First-principles data

compound  space group  case  functional  remark  result
PdNiF2  R-3m  (11-20) surface, 8.6 Å film  r2SCAN meta-GGA  doubtful: it includes the strain energy of another functional's geometry  surface energy 0.67 J/m²
MgZrRh  Pnma  (001) surface, 4.1 Å film  PBEsol+DMFT  -  calculated band gap 0.00 eV